compound  space group  system  theory  remark  result
Ga7AlAs8  F-43m  -  r²SCAN  -  maximum thickness-shear electromechanical coupling coefficient k² 0.7 %; maximum effective transverse piezoelectric coefficient e31,f 0.22 C/m2; energy harvesting figure of merit in the optimum orientation 0.4 GPa
AgI  F-43m  holes  r2SCAN + spin-orbit coupling  -  absolute Seebeck coefficient S(T = 900 K) at doping level N = 1e+18 cm⁻³ 663 uV/K; absolute Seebeck coefficient S(T = 900 K) at doping level N = 1e+19 cm⁻³ 466 uV/K; absolute Seebeck coefficient S(T = 900 K) at doping level N = 1e+20 cm⁻³ 272 uV/K; absolute Seebeck coefficient S(T = 900 K) at doping level N = 1e+21 cm⁻³ 114 uV/K
MgTe  R-3m  -  r2SCAN+rVV10 and r2SCAN  -  Fröhlich α (electrons) 0.684; polaron binding energy E_pol (electron) 24 meV; effective mass of the electron polaron 0.44 m_0; Frohlich coupling strength for holes 0.985; Eb (hole polaron) 36 meV; polaron effective mass mp* (holes) 0.72 m_0
Ba2ZrTiO6  #225  -  r²SCAN  -  binding energy Eb of the Frohlich hole polaron 264 meV; binding energy Eb of the Frohlich electron polaron 179 meV
AcOBr  #129  electrons in the conduction band  r2SCAN + spin-orbit coupling  -  absolute Seebeck coefficient S(T = 600 K) at doping level N = 1e+18 cm⁻³ -500 uV/K; absolute Seebeck coefficient S(T = 600 K) at doping level N = 1e+19 cm⁻³ -304 uV/K; absolute Seebeck coefficient S(T = 600 K) at doping level N = 1e+20 cm⁻³ -128 uV/K
C16H12N2O2  #2  -  r2SCAN+rVV10  -  mean on-site interatomic force constant (IFC) for C 800 N/m; mean on-site interatomic force constant (IFC) for H 229 N/m; mean on-site interatomic force constant (IFC) for O 428 N/m; mean on-site interatomic force constant (IFC) for N 711 N/m
Sr4BiPO  #107  -  r²SCAN  -  no 2.708; refractive index for polarisation parallel to the c-axis 2.614
ordered Sn0.25Ge0.75Se  #6  -  r2SCAN and r2SCAN+rVV10  -  highest linear electro-optical (Pockels) coefficient 4.31 pm/V; largest EO figure of merit n³r 208 pm/V; maximum electro-optic figure of merit n³r/ε (ε along the field) 9.90 pm/V
palladinite (PdO)  -  p-type conduction  r2SCAN + spin-orbit coupling  The undoped crystal's own electrons and holes change the coefficient by 10 μV/K or more up to 10²¹ per cm³ at 300 K, up to 10²¹ at 600 K and up to 10²¹ at 900 K, and the second set's often at heavier doping and lower temperature too. Those values hang on the overlap, and on giving electrons and holes the same relaxation time. r2SCAN can close a real gap  absolute Seebeck coefficient S(T = 600 K) at doping level N = 1e+18 cm⁻³ 24 uV/K; absolute Seebeck coefficient S(T = 600 K) at doping level N = 1e+19 cm⁻³ 24 uV/K; absolute Seebeck coefficient S(T = 600 K) at doping level N = 1e+20 cm⁻³ 29 uV/K; absolute Seebeck coefficient S(T = 600 K) at doping level N = 1e+21 cm⁻³ 59 uV/K
RbCu2TaSe4  #40  -  r2SCAN+rVV10 and r2SCAN  -  elastic constant C11 47.3 GPa; elastic constant C12 12.1 GPa; elastic constant C13 13.1 GPa; elastic constant C22 37.5 GPa; elastic constant C23 17.0 GPa; elastic constant C33 77.9 GPa
bixbyite Tm2O3  -  at a temperature of 300 K  r²SCAN  -  phonon frequency below which 50% of the heat is carried for a grain size of 100 nm 74 1/cm; phonon frequency below which 90% of the heat is carried for a grain size of 100 nm 150 1/cm
SrMnO(BO3)  Pnma  at 600 K  r2SCAN+U  -  frequency at 50% cumulative lattice thermal conductivity 64 1/cm; frequency at 90% cumulative lattice thermal conductivity 454 1/cm